With binary-encounter-Bethe (BEB) theory on G0W0 levels//ωB97X-D3(BJ), we obtain for gaseous Si(CF3)Cl2 (name: dichloro(trifluoromethyl)silicon) (remark: not checked against measurements) an electron impact energy at maximum σ_ion of 85 eV.
Calculations on the reaction SiH2Cl2(g) + NH2* → NH(SiH2Cl)* + HCl(g) (exchange with a surface group; the molecule's Si atom gives one of its own H atoms to the leaving group, and takes the surface's) at a surface Ga atom on otherwise H-covered GaN(0001) (H on three top atoms in four, a neighbouring Ga bears H, 1.05 nm² cell) with HSE06-D3(BJ)//r2SCAN+rVV10 (remark: not checked against measurements; the surface rearranged as it relaxed) yield a reactant adsorption energy (negative if bound) of -0.84 eV.
With DFT-HSE06, we obtain for F on O's site next to Zn on Al's site in α-Al2O3 [R-3c] (charge -1, spin 1/2, about C1 symmetry, nucleus: Al with 5 O at 1.81 to 2.02 Å and 1 F at 2.10 Å, 2.84 Å from the atom with the most spin) (remark: this charge is never the stable one; the isotropic part lacks core polarization) a principal ²⁷Al hyperfine coupling of smallest magnitude of 52.0 MHz, an intermediate-magnitude principal component of A(²⁷Al) of 52.2 MHz and a largest-magnitude principal value of the ²⁷Al hyperfine tensor of 63.9 MHz.
Calculations on a rhodium substitutional on antimony in orthorhombic antimony triselenide [Pnma, orthorhombic] (at the 4c position, 5 × Se at ⟨d⟩ = 2.84 Å) with DFT-HSE06 (remark: this charge state isn't settled) yield a shortest Rh–Se separation, defect charge -4 of 2.42 Å and a distance of the Rh atom from the lattice site, charge -4 of 1.88 Å.
Calculations on interstitial H (charge +1; 6.8 Å into the amorphous In3GaZn2O8 from the interface; nearest its centre are H at 0.0 Å, O at 1.0 Å and O at 1.7 Å) in a stack of amorphous Al2O3 on amorphous In3GaZn2O8 with PBEsol on HSE06 geometries (remark: atoms' shifts narrowly missed their lab check; one small model of the interface) yield a defect-induced In 3d core-level binding energy shift (initial-state approximation, single atom at 2.7 Å from the defect centre, lower-valued of 2 groups there) of 0.19 eV, a defect-induced initial-state In 3d binding-energy shift for one atom 2.7 Å from the defect center (higher-valued of 2 site types at that distance) of 0.55 eV, a defect-induced O 1s BE shift without final-state effects (mean of 2 atoms 2.9 Å from the defect center) of 0.24 eV, a defect-induced In 3d BE shift in the initial-state approximation (one atom, 3.0 Å from the defect center) of 0.26 eV, a defect-induced O 1s BE shift in the initial-state approximation (one atom, 3.2 Å from the defect center) of 0.24 eV and a defect-induced O 1s BE shift in the initial-state approximation (one atom, 3.4 Å from the defect center) of 0.18 eV.
Calculations on a surface Si atom (bonded to 3 Ge, and to Mg of the adsorbate; 0.1 Å above the adsorbate-free surface's top heavy atom) beside the adsorbed product of the step Si-H* + MgCp2 → Si-Mg(C5H5)* + CpH on H-terminated Si₀.₅Ge₀.₅(100)-(2×1) (one H per dimer atom) (at a coverage of 0.82/nm²) with PBEsol ΔSCF on r2SCAN+rVV10 geometries (remark: its lab check passed, but had no case like this; one random arrangement of the alloy; the product may have lower forms) yield a Si 2p3/2 BE (vs. E_vac of the adsorbate-free surface, one-point calibration to experiment) of 103.83 eV and an E_B(Si 2p3/2) − E_B(substrate Si 2p3/2) of -0.26 eV.
With DFT-r2SCAN, we obtain for a phosphorus substitutional on nitrogen in wurtzite aluminum nitride [P6₃mc, hexagonal] (spin state with total moment 1 μB for defect charge +1 and 0 μB for defect charge 0) a configuration coordinate displacement ΔQ for the +1/0 transition of 1.32 amu^½ Å and a largest single-atom relaxation between charge states +1 and 0 of 0.18 Å.
With DFT-r2SCAN, we obtain for hexagonal cadmium sulphide [P6₃mc, hexagonal] (hexagonal wurtzite, tensile loading parallel to [0001], cell otherwise free to deform) (remark: this method missed its lab check) a theoretical tensile strength, taken at the first true-stress peak of 10.7 GPa and a σ_ideal/E of 0.167.
Calculations on the breaking of the Sc-N bond in a cluster model of ScN, Sc(OH)F(H₂O)-NHSc(OH)₂(H₂O), on reaction with HF₂⁻ in the aqueous phase (with 3 extra explicit water molecules and 1 M etchant, route where the new group first attaches to the metal) with LC-ωPBE-D3(BJ)/SMD//B3LYP-D4 (remark: this method missed its lab check; includes the metal's uptake of water; the metal may hold too few waters; forms with a further bridge, which can be much lower, were left out) yield a Gibbs energy change ΔG for forming the prereaction complex from the separated reactants at 25 °C of -77.1 kJ/mol, a free energy of the Sc–F bond-forming transition state TS1 relative to the isolated reactants at 25 °C of -41.9 kJ/mol, a relative free energy ΔG of IM1 at 25 °C (bond still intact, new ligand other than water at the metal centre, separated reactants taken as zero) of -103.3 kJ/mol, a Gibbs free energy change ΔG on going from the separated reactants to the second TS (Sc–F bond formation) at 25 °C of -69.7 kJ/mol, a G(INT2) − G(separated reactants) at 25 °C (bond intact, new non-aqua ligand on the metal) of -129.8 kJ/mol and a Gibbs energy ΔG at 25 °C of transition state 3 (scandium–nitrogen bond cleavage accompanied by hydrogen transfer) referenced to infinitely separated reactants of -81.1 kJ/mol.
Calculations on a titanium substitutional on hafnium in polar orthorhombic hafnia [Pca2₁, orthorhombic] (charge +1, spin 1/2, about C1 symmetry, nucleus: O with 3 Hf at 2.05 to 2.16 Å, 2.73 Å from the atom with the most spin) with DFT-HSE06 (remark: a lower, rearranged state exists; the electron may be partly the host's own) yield a ¹⁷O A_iso of -5.50 MHz, a uniaxial hyperfine constant b of the oxygen-17 nucleus (A∥ = a + 2b) of -6.10 MHz, a quadrupolar coupling constant χ of oxygen-17 of 1.03 MHz, an EFG asymmetry parameter η of 0.70, an atomic spin population (Voronoi partitioning) of 0.034 electrons and a spin-up minus spin-down s occupation in the atom's PAW sphere of 0.001 electrons.
With r2SCAN+rVV10, we obtain for antipolar orthorhombic (Pbca) Hf₀.₅Zr₀.₅O₂ co-doped with 6.25 cat.% Sc and 3.12 cat.% W (zero external stress, random alloy modelled by one Zr₁₅Hf₁₄Sc₂WO₆₄ SQS) a W effective coordination number of 6.6, a mean interatomic distance from W to its bonded neighbors of 1.983 Å, an O effective coordination number of 3.4 and a mean interatomic distance from O to its bonded neighbors of 2.130 Å.
With DFT-HSE06, we obtain for a nitrogen–gallium defect pair (N_O–Ga_Mg) in rock-salt magnesium oxide (charge +1, spin 1/2, about C2v symmetry, nucleus: Mg with 5 O at 2.04 to 2.13 Å and 1 N at 2.17 Å, 2.17 Å from the atom with the most spin, mean of 4 alike) an atomic spin population (Voronoi partitioning) of 0.015 electrons, an integrated p spin density inside the atomic PAW sphere of 0.003 electrons and an atomic d spin population ρ_d (PAW sphere) of 0.002 electrons.
With PBEsol ΔSCF on r2SCAN geometries, we obtain for a zinc–magnesium defect pair (Zn_In–Mg_In) in cubic indium(III) oxide (charge 0, on the In site with 6 O at 2.13 to 2.23 Å, atom: O with 1 O at 1.52 Å, 1 Mg at 2.05 Å and 2 In at 2.37 to 2.39 Å, 2.1 Å from the defect) (remark: such values missed their lab check; less sure, as charge may have moved towards the hole) an O 1s XPS chemical shift relative to the defect-free host of 1.91 eV.
With r2SCAN+rVV10//rev-vdW-DF2, we obtain for the reaction (CH3)2NNH2* → CH3N(CH2)NH2* + H* on Mo(110) precovered with 10.7 NH per nm² (1.12 nm² cell) (remark: the same calculation in rev-vdW-DF2 missed its lab check on clean surfaces' barriers; it binds differently on the clean surface) a change in apparent activation energy relative to the clean surface, both measured from the gas phase of 1.67 eV.
With DFT-r2SCAN, we obtain for P trapped at a vacancy of Ti in tetragonal dititanium nitride [P4₂/mnm, tetragonal] (P environment: 5 Ti + 1 N, off-lattice host N) a shortest phosphorus-titanium distance of 2.31 Å, a shortest phosphorus-nitrogen distance of 2.84 Å, a distance from P to the nearest ideal N lattice site (vacant) of 0.65 Å and a distance from P to the nearest Ti vacancy of 1.4 Å.
Calculations on O_i near the Al₂O₃/Al₀.₂₅Ga₀.₇₅N(0001) interface (0.5 Å into the Al0.25Ga0.75N from interface 1, the Ga face, (0001), of Al0.25Ga0.75N against Al2O3, bonded to 1 Al + 3 Ga at charge +2, bonded to 1 Al + 2 Ga at charge -2, Fermi level at the VBM of Al0.25Ga0.75N, against O2 molecules) with HISS (remark: one site in one model; includes a wider rearrangement of the stack; the defect moves or rebonds away from this site; its depth differs with its charge; not checked against measurements) yield an E_form(q = -2) of 8.03 eV.
Calculations on the aqueous conversion of [Au(C3H3O4)(H2O)3]²⁺ (square planar, singlet, ligand bound by 1 carboxyl O, protonated at carboxyl O) to [Au(C3H4O4)(OH)(H2O)2]²⁺ (square planar, singlet, ligand bound by 1 carboxyl O, protonated at carboxyl O ×2) (balanced by liquid water; ligand, in any protonation state: malonate) with ωB97M-V/SMD//B3LYP-D4 with no outer waters (remark: not checked against measurements) yield a standard Gibbs energy change at 25 °C of 9.5 kJ/mol.
With HSE06 at r2SCAN's lattice, we obtain for a phosphorus–fluorine defect pair (P_Si–F_O) in tetragonal hafnium silicate [I4₁/amd, tetragonal] (defect charge -4, C1 point symmetry) a d(P–O) at the defect of 1.659 Å and a mean separation of the defect's fluorine atom from 2 neighbouring hafnium atoms of 2.125 Å.
Calculations on a Ge vacancy near the interface of pseudomorphic Si on Si0.75Ge0.25(001) (distance into Si₀.₇₅Ge₀.₂₅ from interface 1: 7.5 Å, first coordination shell of 2 Ge and 2 Si) with DFT-HSE06 (remark: one site in one model) yield a net spin magnetic moment in charge state 0 of 0.00 μB and a d_min(Ge–Ge) across the vacancy, q = 0 of 3.18 Å.
Calculations on the reaction GeH3SiH3(g) + H* → SiH3* + GeH4(g) (exchange with a surface group; the molecule's Si atom gives one of its own H atoms to the leaving group, and takes the surface's) at a surface Si atom on Si(111) with hydrogen termination (1.15 nm² supercell) with HSE06-D3(BJ)//r2SCAN+rVV10 with a ωB97M-V cluster correction (remark: not checked against measurements) yield an E_ads before reaction (negative = bound) of -0.30 eV, a ΔE_rxn (separated reactants → separated products) of -0.22 eV, a reaction energy from isolated reactants to adsorbed products (before desorption) of -0.45 eV and an energy required to desorb the gaseous product of 0.23 eV.
Calculations on Na migration by the vacancy mechanism in HfB2 [P6/mmm] (on Hf's site, paired with a vacancy of Hf) with RPBE on r2SCAN geometries (remark: not checked against measurements; may not be converged with the cell's size) yield a solute–vacancy binding energy (positive = attractive) of -0.48 eV.
Calculations on P4̅m2 InAlP₂ with Ge at 3.4×10²⁰ cm⁻³ on 1.56% of P sites (chemically ordered alloy, periodic neutral impurities, r2SCAN lattice of the undoped host, spin-orbit coupling neglected) with LAK on r2SCAN geometries (remark: not checked against measurements; other states lie between the host-like edges) yield a calculated shift in bandgap energy from the undoped to the doped crystal (host-like band edges) of -0.042 eV.
With TASK, we obtain for an O vacancy near the interface of an amorphous Al₂O₃ layer on a WSe₂ monolayer (at a depth of 4.3 Å in amorphous Al₂O₃ from interface 2, 3-fold coordinated by Al) (remark: one site in one model; includes a wider rearrangement of the stack; the defect moves or rebonds away from this site; not converged with the cell's size; a lower structure may be missing; the same calculation in HSE06 missed its lab check) an effective correlation energy U_eff at charge state +1 of -1.59 eV.
Calculations on a C atom (bonded to H, O and C, and to N of the surface) of intact adsorbed butanal on amorphous Si₂N₂O surface bearing 1.7 NH₂, 3.4 OH and 3.4 NH nm⁻² (at a coverage of 0.85/nm²) with r2SCAN ΔSCF on r2SCAN+rVV10 geometries (remark: not checked against measurements; one small patch, and a learned potential made the glass; the surface is metastable, as it has a lower form) yield a core-level C 1s binding-energy shift (relative to C bonded to H, O and C in gaseous butanal) of -1.17 eV, an initial-state part of the C 1s shift (relative to C bonded to H, O and C in gaseous butanal) of 0.43 eV and a final-state (screening) part of the C 1s shift (relative to C bonded to H, O and C in gaseous butanal) of -1.60 eV.